DFT results

quartz (SiO2) (No. 154), pair made of a C substitutional on O and an O vacancy, overall spin moment 1 μB when the defect charge is +1, 2 μB when it is 0 | DD-r2SCAN (remark: the spin is unsure; a lower electronic state was found; such values missed their lab check) | vertical emission energy if radiative (electron capture at charge +1): 2.16 eV | vertical photoionization energy (electron release from charge 0): 7.59 eV | vertical emission energy if radiative (hole capture at charge 0): 2.99 eV | vertical photoionization energy (hole release from charge +1): 8.42 eV
ferroelectric LiTaO3 (R3c), interstitial Ag, with the pure elements as reservoirs | HSE06 hybrid DFT (remark: a lower state may be missing; an unsure finite-size correction; not checked against measurements) | formation energy with Fermi level at valence band top (charge +5): -5.28 eV
an extra B atom in amorphous W39Si23N38, relaxed from the largest voids, mean over sites | PBEsol on r2SCAN geometries (remark: the same calculation in r2SCAN missed its lab check; a learned potential made the glass; some hops end in hardly any well; single hops understate the barrier to diffusion) | barrier of the easiest single hop: 1.05 eV | solution energy at the easiest hop's saddle (against bulk B): 0.89 eV
surface reaction TiCl4* + Al* ⟶ TiCl3* + AlCl* over Al-terminated Al3Ti(110) with 17.1 nm⁻² of preadsorbed Al, A = 1.4 nm² | harmonic transition-state theory on optB88-vdW//rev-vdW-DF2 (remark: the same calculation in rev-vdW-DF2 missed its lab check on clean surfaces' barriers; includes a transfer of charge that depends on the cell, and is probably overstated; the surface itself rearranges; the layer rearranges into a higher form than its reference, and a lower one may exist; the path may rise further; only an estimate, as no saddle converged; may be too fast, as any rise to the separated fragments isn't counted) | log10 of the forward rate constant in s⁻¹ (200 °C, per site at unit coverages): 8.5 | log10 of the forward rate constant in s⁻¹ (300 °C, per site at unit coverages): 9.2 | log10 of the forward rate constant in s⁻¹ (400 °C, per site at unit coverages): 9.7